Computed values

We ran DFT-PBEsol on Cu3ZnAl2 (Immm) and found that its formation energy from the elements is -0.18 eV per atom.